Computed values

With r²SCAN+rVV10//rev-vdW-DF2, we obtain for the reaction Ru(cyclo[C(C(CH3)2)CHCHC(CH3)CHCH])(chd)* → Ru(chd)* + cyclo[C(C(CH3)2)CHCHC(CH3)CHCH]* on Ru(10-11) (chd: 1,3-cyclohexadiene) (remark: this method puts whole depositions too far uphill) a reaction energy relative to isolated adsorbed species, without coadsorbate interactions of -0.87 eV.